Computed values

| Formula | Space group | System | Functional | Remark | Result |
|---|---|---|---|---|---|
| ordered Ga0.875Al0.125As | F-43m, no. 216 | Mo(Ga), alloy with ordered site occupancy, 4a crystallographic site with 4 adjacent arsenic atoms, 2.46 Å away on average | DFT-HSE06 | spin-orbit coupling matters here, and is left out; less sure for a partly filled d or f shell | (0/+) charge transition level above the VBM 0.95 eV; (0/+) charge transition level below the CBM 0.53 eV; (-/0) charge transition level above the VBM 1.19 eV; (-/0) charge transition level below the CBM 0.29 eV |
| 4H-silicon carbide | P6_3mc, no. 186 | Si(C)–F(i) center, hexagonal C site, spin moment 1 μB in charge state 0 and 0 μB in charge state -1 | DFT-HSE06 | one charge is never the lowest (negative U) | (-/0) charge transition level above the VBM 1.20 eV; (-/0) charge transition level below the CBM 1.94 eV |
| greenockite (cadmium sulfide) | - | Pb(Cd) | DFT-HSE06 | spin-orbit coupling matters here, and is left out | (+/2+) charge transition level above the VBM 0.49 eV; (+/2+) charge transition level below the CBM 1.74 eV; (0/+) charge transition level above the VBM 0.85 eV; (0/+) charge transition level below the CBM 1.38 eV |
| silicon-I | - | Ge(Si)–Fe(i) center, M_tot = 3 μ_B at q = +1, M_tot = 2 μ_B at q = 0 | HISS | the pair isn't bound at some charges; this method missed its lab check | (0/+) charge transition level above the VBM 1.19 eV; (0/+) charge transition level below the CBM 0.24 eV |
| ZnTe | F-43m | Ir on Zn's site | r2SCAN+rVV10 with HSE06 band edges | spin-orbit coupling matters here, and is left out; less sure for a partly filled d or f shell; a charge may not be stable | (+/2+) charge transition level above the VBM 0.17 eV; (+/2+) charge transition level below the CBM 2.15 eV; (2-/-) charge transition level above the VBM 2.25 eV; (2-/-) charge transition level below the CBM 0.07 eV |
| wurtzite aluminum nitride | - | Hf(Al)–Li(Al) center, most stable configuration of each charge state | DFT-r2SCAN | not checked against measurements | (-/0) charge transition level above the VBM 0.81 eV; pressure coefficient of ε(0/-1) − E_V -4 meV/GPa; pressure coefficient of E_C − ε(0/-1) 46 meV/GPa |
| α-quartz germanium dioxide | - | V(Ge), overall spin moment 0 μB when the defect charge is -2, 1 μB when it is -3, metastable arrangement when it is -2 | DFT-HSE06 | one charge is never the lowest (negative U); an unsure charge correction | (3-/2-) charge transition level above the VBM 4.89 eV; (3-/2-) charge transition level below the CBM 0.69 eV |
| beta-gallium oxide | - | Zr(Ga)–V(Ga) center, Ga sites with 4 O at avg. 1.84 Å and 6 O at avg. 2.00 Å, spin moment 1 μB for charge -1 and 0 μB for charge -2, metastable state at charges -1 and -2 | DD-r2SCAN | one charge is never the lowest (negative U) | (2-/-) charge transition level above the VBM 2.94 eV; (2-/-) charge transition level below the CBM 2.60 eV |
| cubic scandium oxide | Ia-3, no. 206 | Re(Sc), lattice site of multiplicity 8 and Wyckoff letter a, bonded to 6 O, bond lengths averaging 2.12 Å | G0W0@r2SCAN + r2SCAN relaxation energies | spin-orbit coupling matters here, and is left out; less sure for a partly filled d or f shell; a charge may not be stable; the host's gap may be too narrow; not converged with the cell's size; not checked against measurements | (2-/-) charge transition level above the VBM 5.51 eV |
| boron nitride | F-43m, no. 216 | Ar(i) | r2SCAN with HSE06 band edges | the carriers may be the host's own; a lower state may be missing; the host's gap may be too narrow; not converged with the cell's size | (0/+) charge transition level above the VBM 3.28 eV; (0/+) charge transition level below the CBM 2.51 eV; (2-/0) charge transition level above the VBM 5.02 eV; (2-/0) charge transition level below the CBM 0.77 eV |
| orthorhombic antimony selenide | Pnma, no. 62 | Ca(Sb), 4c Wyckoff site, 6 Se neighbors, mean distance 2.95 Å | DFT-HSE06 | not checked against measurements | (-/+) charge transition level above the VBM 0.39 eV; (-/+) charge transition level below the CBM 1.05 eV |
| galena (lead sulfide) | - | P(S) | r2SCAN+rVV10 with HSE06 band edges + a hydrogenic model with r2SCAN's band mass | spin-orbit coupling matters here, and is left out; this method missed its lab check | (-/0) charge transition level above the VBM 0.00 eV; (-/0) charge transition level below the CBM 0.80 eV |
| GaAlSb2 | P-4m2 | Ba on Al's site, an ordered alloy | DD-RSH-CAM | spin-orbit coupling matters here, and is left out; this method missed its lab check | (-/+) charge transition level above the VBM 0.40 eV; (-/+) charge transition level below the CBM 0.76 eV |
| wurtzite zinc oxide | P6_3mc, no. 186 | C(O), M_tot = 2 μ_B at q = 0, M_tot = 1 μ_B at q = -1 | DFT-HSE06 | - | (-/0) charge transition level above the VBM 2.20 eV; (-/0) charge transition level below the CBM 0.35 eV |
| trigonal tellurium | - | Ag(i) | r2SCAN+rVV10 with HSE06 band edges + a hydrogenic model with r2SCAN's band mass | an unsure finite-size correction; a lower state may be missing; spin-orbit coupling matters here, and is left out; less sure for a partly filled d or f shell; this method missed its lab check | (0/+) charge transition level above the VBM 0.61 eV; (0/+) charge transition level below the CBM 0.00 eV |
| ZrO2 | Pca21 | interstitial Cl | r2SCAN with HSE06 band edges | a lower state may be missing; a charge may not be stable; the carriers may be the host's own; the host's gap may be too narrow; the carriers probably lie mostly on the host's atoms | (4-/3-) charge transition level above the VBM 5.26 eV; (4-/3-) charge transition level below the CBM 0.24 eV |
| single interstitial Ni atom in a-ZrSiO4 | - | mean over the most stable site of each cell | r2SCAN+rVV10 on r2SCAN geometries | not checked against measurements; a learned potential made the glass; charge or spin leaves the guest in some cells; an electronic state is unsure; inside a band | (2+/3+) charge transition level above the VBM -0.04 eV |
| ordered Hf0.5Zr0.5O2 | Pc, no. 7 | C(O)–Ti(Hf) center, chemically ordered alloy, most stable configuration at every charge state | DFT-r2SCAN | its two charges lie on unlike sites or axes; not checked against measurements | (2-/2+) charge transition level above the VBM 2.46 eV; pressure coefficient of ε(+2/-2) − E_V 6 meV/GPa; pressure coefficient of E_C − ε(+2/-2) 7 meV/GPa |
| m-hafnium oxide | - | Si(Hf)–W(Hf) center, M_tot = 0 μ_B at q = +2, M_tot = 1 μ_B at q = +1 | DFT-HSE06 | - | (+/2+) charge transition level above the VBM 3.17 eV; (+/2+) charge transition level below the CBM 2.55 eV |
| α-Al2O3 | R-3c | Pb on Al's site, net spin 0 μB at charge +1 and 1 μB at charge 0 | HISS | this method missed its lab check | (0/+) charge transition level above the VBM 4.88 eV; (0/+) charge transition level below the CBM 4.56 eV |
| zircon (ZrSiO4) | - | Mn(Si) | DFT-HSE06 | less sure for a partly filled d or f shell; the host's gap may be too narrow; this method missed its lab check | (0/+) charge transition level above the VBM 1.78 eV; (0/+) charge transition level below the CBM 4.68 eV; (-/0) charge transition level above the VBM 2.92 eV; (-/0) charge transition level below the CBM 3.53 eV; (2-/-) charge transition level above the VBM 4.28 eV; (2-/-) charge transition level below the CBM 2.18 eV |
| cristobalite-like germanium diselenide | I-42d, no. 122 | N(i) | DD-RSH-CAM | a lower state may be missing; a charge may not be stable; this method missed its lab check | (2-/-) charge transition level above the VBM 2.72 eV; (2-/-) charge transition level below the CBM 0.13 eV |
| wurtzite beryllium oxide | - | F(O), overall spin moment 1 μB when the defect charge is -2, 0 μB when it is -3, metastable arrangement when it is -2 | DD-r2SCAN | it has rearranged away from the named sites; one charge is never the lowest (negative U) | (3-/2-) charge transition level above the VBM 9.60 eV; (3-/2-) charge transition level below the CBM 2.11 eV |
| extra antimony atom in phosphosilicate glass with a 1:8 P-to-Si ratio | - | mean over the most stable site of each cell | r2SCAN+rVV10 on r2SCAN geometries | not checked against measurements; the glass is a bond-switching model | (2+/3+) charge transition level above the VBM 0.81 eV; (+/2+) charge transition level above the VBM 1.68 eV; (0/+) charge transition level above the VBM 2.92 eV; (-/0) charge transition level above the VBM 4.12 eV |